Calculated properties

compound & case & method & remark & quadrupole coupling C_Q of ¹⁷O [MHz] \\
\hline
a-InGaZnO₄ at a low density of 4.75 g/cm³ & O atom (bonded to 2 In and 2 Ga; 3.10 Å from the defect) at an O vacancy holding one H (charge -1; as H on metal; the missing O was bonded to 3 In; nearest metals In at 1.6 Å, In at 1.9 Å, In at 2.1 Å, Zn at 3.0 Å and Zn at 3.3 Å) & HSE06 on r2SCAN geometries & such values missed their lab check; a learned potential made the glass; it may ionize in a larger cell; metals trap two of the electrons, and in HSE06 such forms are almost never as stable as charge +1 & -2.46 \\